Computed values

LDA predicts that NiRu (P4/mmm) has a formation energy per atom of 0.16 eV per atom.
SCAN gives LiAuAgAl (F4̄3m) a DOS within ~0.2 eV of E_F of 0.249 states/eV per atom and an avg. Fermi velocity v_F of 12.81 10⁵ m/s.
r2SCAN gives Li₇Sn₂ (Cmmm) (uniaxial strain ε = +1% along [010]) a distance from tin to the furthest atom in its first coordination sphere of 3.447 Å.
PBE gives Ge5Sn (R32) a calculated energy band gap of 0.00 eV.
r2SCAN predicts that InSc₂BN₄ (Cm) (+1.5% equibiaxial strain in (010)) has an electron effective mass m* of 0.20 m_0.
r2SCAN gives La₂NiSiS₆ (P4/mmm) a volume per atom of 19.2 Å³ per atom.
PBE gives Cs₂TaNbO₆ (Pmm2) (-1.2% equibiaxial strain in (001)) a strain energy of 3.256 meV per atom and an avg. in-plane stress (+ = tension) of -2.218 GPa.
SevenNet-0 (machine-learned potential) predicts that GaAl₃S₆ (Cm) has a formation energy per atom of -0.93 eV per atom.
Experimentally, ScN (Fm-3m) has a = 4.505 Å (NaCl type) and a density of 4.298 g/cm³ (X-ray). PBE gives B1 ScN a cell parameter a of 4.518 Å, a theoretical density of 4.246 g cm⁻³, an average nearest-neighbor distance of 2.259 Å, a shortest N–neighbor distance in the first coordination shell of 2.259 Å and a distance from nitrogen to the furthest atom in its first coordination sphere of 2.259 Å.
PBE0 predicts that Sr2MgWO6 (P4/mcc) (remark: doubtful: it includes the strain energy of another functional's geometry) has an energy per atom referenced to the I4/m atomic arrangement of 109.2 meV per atom.
PBEsol predicts that In₅ScN₆ (R3) (keeping the In₅AlN₆ lattice) has an electron effective mass m* of 0.12 m_0.
As measured, Rh (fcc, Fm-3m) at ambient pressure has a density of 12.4 g/cm³ (298 K). r2SCAN gives hcp Rh (under 6 GPa pressure) a cell parameter a of 2.688 Å, a unit-cell parameter c of 4.327 Å, a theoretical density of 12.62 g cm⁻³, an average nearest-neighbor distance of 2.662 Å, a shortest Rh–neighbor distance in the first coordination shell of 2.662 Å and a distance from rhodium to the furthest atom in its first coordination sphere of 2.688 Å.